Simulation summary

Within scalar-relativistic PBE0, an isolated neutral Mg–Te atom pair (lowest state found, head-on (180° c.m. scattering), c.m. energies) (remark: not checked against measurements) is found to have a r$_{min}$(E = 1 eV) of 1.943 Å, a r$_{min}$(E = 3 eV) of 1.826 Å, a r$_{min}$(E = 10 eV) of 1.599 Å, a r$_{min}$(E = 30 eV) of 1.317 Å, a r$_{min}$(E = 100 eV) of 1.013 Å and a r$_{min}$(E = 300 eV) of 0.777 Å.

an isolated neutral Li–Fe atom pair (lowest state found, head-on (180° c.m. scattering), c.m. energies) was studied in scalar-relativistic ωB97M-V (remark: not checked against measurements), where its r$_{min}$(E = 1 eV) equals 1.588 Å, its r$_{min}$(E = 3 eV) equals 1.363 Å, its r$_{min}$(E = 10 eV) equals 1.074 Å, its r$_{min}$(E = 30 eV) equals 0.841 Å, its r$_{min}$(E = 100 eV) equals 0.610 Å and its r$_{min}$(E = 300 eV) equals 0.4165 Å.

Within scalar-relativistic r2SCAN, an isolated neutral K–Mo atom pair (lowest state found, head-on (180° c.m. scattering), c.m. energies) (remark: not checked against measurements) is found to have a r$_{min}$(E = 1000 eV) of 0.565 Å and a r$_{min}$(E = 3000 eV) of 0.3862 Å.

an isolated neutral K–Cd atom pair (lowest state found, head-on (180° c.m. scattering), c.m. energies) was studied in scalar-relativistic ωB97M-V (remark: not checked against measurements), where its r$_{min}$(E = 1 eV) equals 2.592 Å, its r$_{min}$(E = 3 eV) equals 2.191 Å, its r$_{min}$(E = 10 eV) equals 1.749 Å, its r$_{min}$(E = 30 eV) equals 1.412 Å, its r$_{min}$(E = 100 eV) equals 1.082 Å and its r$_{min}$(E = 300 eV) equals 0.823 Å.

an isolated neutral Xe–Ta atom pair (lowest state found, head-on (180° c.m. scattering), c.m. energies) was studied in scalar-relativistic LDA (remark: not checked against measurements), where its r$_{min}$(E = 300 eV) equals 1.007 Å, its r$_{min}$(E = 1000 eV) equals 0.750 Å and its r$_{min}$(E = 3000 eV) equals 0.553 Å.

an isolated pair of neutral Sc and Ru atoms (lowest electronic state found, head-on collision, by centre-of-mass energy) was studied in scalar-relativistic MP2 (remark: not checked against measurements; less sure, as one determinant describes the pair poorly; far from CCSD(T), as second order isn't enough), where its r$_{min}$(E = 1 eV) equals 1.473 Å and its r$_{min}$(E = 3 eV) equals 1.435 Å.

Within scalar-relativistic LDA, an isolated pair of neutral Be and Hf atoms (lowest electronic state found, head-on collision, by centre-of-mass energy) (remark: not checked against measurements; lacks spin-orbit coupling, which matters here) is found to have a r$_{min}$(E = 1 eV) of 1.740 Å, a r$_{min}$(E = 3 eV) of 1.528 Å, a r$_{min}$(E = 10 eV) of 1.258 Å, a r$_{min}$(E = 30 eV) of 1.028 Å and a r$_{min}$(E = 100 eV) of 0.785 Å.

Within scalar-relativistic r2SCAN, an isolated neutral B–Si atom pair (lowest state found, head-on (180° c.m. scattering), c.m. energies) (remark: not checked against measurements) is found to have a r$_{min}$(E = 1000 eV) of 0.2682 Å and a r$_{min}$(E = 3000 eV) of 0.1447 Å.

an isolated neutral Cl–Tc atom pair (lowest state found, head-on (180° c.m. scattering), c.m. energies) was studied in scalar-relativistic CCSD(T) (remark: not checked against measurements), where its r$_{min}$(E = 1000 eV) equals 0.551 Å and its r$_{min}$(E = 3000 eV) equals 0.377 Å.

Within scalar-relativistic r2SCAN, an isolated neutral Ge–Hf atom pair (lowest state found, head-on (180° c.m. scattering), c.m. energies) (remark: not checked against measurements; lacks spin-orbit coupling, which matters here) is found to have a r$_{min}$(E = 1 eV) of 1.869 Å, a r$_{min}$(E = 3 eV) of 1.786 Å, a r$_{min}$(E = 10 eV) of 1.612 Å, a r$_{min}$(E = 30 eV) of 1.387 Å and a r$_{min}$(E = 100 eV) of 1.121 Å.

an isolated neutral Fe–Tl atom pair (lowest state found, head-on (180° c.m. scattering), c.m. energies) was studied in scalar-relativistic ωB97M-V (remark: not checked against measurements; lacks spin-orbit coupling, which matters here), where its r$_{min}$(E = 1 eV) equals 2.080 Å, its r$_{min}$(E = 3 eV) equals 1.931 Å, its r$_{min}$(E = 10 eV) equals 1.695 Å, its r$_{min}$(E = 30 eV) equals 1.438 Å and its r$_{min}$(E = 100 eV) equals 1.143 Å.

an isolated pair of neutral Mg and Ir atoms (lowest electronic state found, head-on collision, by centre-of-mass energy) was studied in scalar-relativistic CCSD(T) (remark: not checked against measurements; lacks spin-orbit coupling, which matters here), where its r$_{min}$(E = 10 eV) equals 1.540 Å, its r$_{min}$(E = 30 eV) equals 1.288 Å and its r$_{min}$(E = 100 eV) equals 1.017 Å.

Within scalar-relativistic ωB97M-V, an isolated neutral Ba–Ir atom pair (lowest state found, head-on (180° c.m. scattering), c.m. energies) (remark: not checked against measurements; lacks spin-orbit coupling, which matters here) is found to have a r$_{min}$(E = 1 eV) of 1.862 Å, a r$_{min}$(E = 3 eV) of 1.801 Å, a r$_{min}$(E = 10 eV) of 1.669 Å, a r$_{min}$(E = 30 eV) of 1.492 Å and a r$_{min}$(E = 100 eV) of 1.252 Å.

Within scalar-relativistic LDA, an isolated neutral O–Lu atom pair (lowest state found, head-on (180° c.m. scattering), c.m. energies) (remark: not checked against measurements) is found to have a r$_{min}$(E = 1 eV) of 1.307 Å, a r$_{min}$(E = 3 eV) of 1.275 Å, a r$_{min}$(E = 10 eV) of 1.189 Å, a r$_{min}$(E = 30 eV) of 1.047 Å, a r$_{min}$(E = 100 eV) of 0.852 Å and a r$_{min}$(E = 300 eV) of 0.667 Å.

Within scalar-relativistic PBE0, an isolated neutral Sc–Ag atom pair (lowest state found, head-on (180° c.m. scattering), c.m. energies) (remark: not checked against measurements) is found to have a r$_{min}$(E = 1000 eV) of 0.596 Å and a r$_{min}$(E = 3000 eV) of 0.4078 Å.

an isolated neutral Mg–V atom pair (lowest state found, head-on (180° c.m. scattering), c.m. energies) was studied in scalar-relativistic Hartree-Fock (remark: not checked against measurements), where its r$_{min}$(E = 1 eV) equals 2.446 Å, its r$_{min}$(E = 3 eV) equals 1.981 Å, its r$_{min}$(E = 10 eV) equals 1.538 Å, its r$_{min}$(E = 30 eV) equals 1.197 Å, its r$_{min}$(E = 100 eV) equals 0.906 Å and its r$_{min}$(E = 300 eV) equals 0.632 Å.

an isolated neutral He–Os atom pair (lowest state found, head-on (180° c.m. scattering), c.m. energies) was studied in scalar-relativistic r2SCAN (remark: not checked against measurements), where its r$_{min}$(E = 300 eV) equals 0.4737 Å, its r$_{min}$(E = 1000 eV) equals 0.3002 Å and its r$_{min}$(E = 3000 eV) equals 0.1842 Å.

an isolated pair of neutral Rh and Ir atoms (lowest electronic state found, head-on collision, by centre-of-mass energy) was studied in scalar-relativistic Hartree-Fock (remark: not checked against measurements), where its r$_{min}$(E = 300 eV) equals 0.962 Å, its r$_{min}$(E = 1000 eV) equals 0.733 Å and its r$_{min}$(E = 3000 eV) equals 0.539 Å.

Within scalar-relativistic r2SCAN, an isolated neutral Ca–Fe atom pair (lowest state found, head-on (180° c.m. scattering), c.m. energies) (remark: not checked against measurements) is found to have a r$_{min}$(E = 1 eV) of 1.702 Å, a r$_{min}$(E = 3 eV) of 1.540 Å, a r$_{min}$(E = 10 eV) of 1.345 Å, a r$_{min}$(E = 30 eV) of 1.136 Å, a r$_{min}$(E = 100 eV) of 0.892 Å and a r$_{min}$(E = 300 eV) of 0.692 Å.

Within scalar-relativistic ωB97M-V, an isolated neutral Cd–Ta atom pair (lowest state found, head-on (180° c.m. scattering), c.m. energies) (remark: not checked against measurements; lacks spin-orbit coupling, which matters here) is found to have a r$_{min}$(E = 1 eV) of 2.357 Å, a r$_{min}$(E = 3 eV) of 2.123 Å, a r$_{min}$(E = 10 eV) of 1.810 Å, a r$_{min}$(E = 30 eV) of 1.516 Å and a r$_{min}$(E = 100 eV) of 1.216 Å.

an isolated neutral N–V atom pair (lowest state found, head-on (180° c.m. scattering), c.m. energies) was studied in scalar-relativistic r2SCAN (remark: not checked against measurements; r2SCAN's free V atom has a configuration that isn't the lowest in CCSD(T)), where its r$_{min}$(E = 1 eV) equals 1.188 Å, its r$_{min}$(E = 3 eV) equals 1.147 Å, its r$_{min}$(E = 10 eV) equals 1.048 Å, its r$_{min}$(E = 30 eV) equals 0.904 Å and its r$_{min}$(E = 100 eV) equals 0.716 Å.

an isolated neutral Se–Pb atom pair (lowest state found, head-on (180° c.m. scattering), c.m. energies) was studied in scalar-relativistic MP2 (remark: not checked against measurements), where its r$_{min}$(E = 300 eV) equals 0.952 Å and its r$_{min}$(E = 1000 eV) equals 0.707 Å.

Within scalar-relativistic CCSD(T), an isolated neutral Ne–Hf atom pair (lowest state found, head-on (180° c.m. scattering), c.m. energies) (remark: not checked against measurements; lacks spin-orbit coupling, which matters here) is found to have a r$_{min}$(E = 1 eV) of 2.099 Å, a r$_{min}$(E = 3 eV) of 1.772 Å, a r$_{min}$(E = 10 eV) of 1.468 Å and a r$_{min}$(E = 30 eV) of 1.214 Å.

Within scalar-relativistic Hartree-Fock, an isolated neutral F–Y atom pair (lowest state found, head-on (180° c.m. scattering), c.m. energies) (remark: not checked against measurements) is found to have a r$_{min}$(E = 1000 eV) of 0.4474 Å and a r$_{min}$(E = 3000 eV) of 0.292 Å.